Simulation summary

With PBEsol, we obtain for the (310) surface of Nb3B2 in P4/mbm a surface energy of 3.6 J/m2.